First-principles data

When a neutral sodium-site vacancy (site 2 of 3) in rhombohedral Na₃MoO₃F₃ (R3, no. 146) (30-atom supercell) is calculated with r²SCAN+D3(BJ)-ATM, the total spin magnetic moment of the cell is 1 μ_B and the largest single-site spin moment (m_max) is 0.169 μ_B.
We ran EAM (force field) on tetragonal Fe₅Pt₂PdNi₂ (P4mm, no. 99) and found that its G_VRH is 44.01 GPa, its aggregate Young's modulus Y (VRH) is 121.7 GPa, its elastic constant C11 is 242.4 GPa, its elastic constant C12 is 121.2 GPa, its elastic constant C13 is 167.8 GPa and its elastic constant C33 is 172.5 GPa.
We ran HSE06 on rock salt scandium monoselenide and found that its electronic density of states near the Fermi level (within about 0.4 eV) is 0.509 states/eV per atom.
We ran rVV10 on a 2D sheet of monoclinic gallium(II) sulfide (C2/m, no. 12) (1-layer-thick film) and found that its CBM depth below vacuum is 4.04 eV.
When the (010) surface of Sr2HfBiO6 (P21/c) (11.9 Å film) is calculated with MACE-MPA-0 (machine-learned potential), the surface energy σ is 0.76 J/m^2.
We ran LDA on Mo2Al (P-3m1) and found that its electronic density of states near the Fermi level (within about 0.4 eV) is 0.504 states/eV per atom.
When the (010) surface of Ba2GaSnAs (P21/m) (6.9 Å film) is calculated with PET-MAD-S 1.6 (machine-learned potential), the surface energy σ is 0.71 J/m^2.
When monoclinic La₃NiCu₃(001) (C2/m, no. 12) (t_film = 14.5 Å) is calculated with vdW-DF, the electronic density of states near the Fermi level (within about 0.2 eV) is 0.849 states/eV per atom.